[LDA] CuInP₂Se₆ monolayer with the CuInP₂S₆ prototype structure, ε_biaxial = +4%, optimized from a polar input structure, P along +z (remark: not checked against measurements): cell parameter a = 6.555 Å, out-of-plane distance Δz between the two surface atomic planes = 3.40 Å, out-of-plane 2D polarization (positive upward) = 2.79 pC/m, electrostatic potential difference (top vacuum minus bottom vacuum) = 0.316 V, mean in-plane 2D stress, sign convention tension positive = 2.75 N/m
[LDA] a bilayer of WSSe (Se-W-S from the bottom) on WSSe (S-W-Se from the bottom) sliding from AbA BcB to AbA CaC stacking, under a vertical pressure of 2 GPa, sites lettered from the bottom, anions in capitals (remark: not checked against measurements): lattice const. (fixed to the 1L value) = 3.191 Å, change in the electrostatic potential offset (upper vacuum plateau minus lower) = 149.7 mV, out-of-plane 2D switchable polarisation (magnitude of ΔPz/2) = 0.663 pC/m, barrier height along the sliding path = 30.05 meV per unit cell, energy barrier per unit area for interlayer sliding = 3.408 meV Å⁻², peak shear stress between the layers = 938 MPa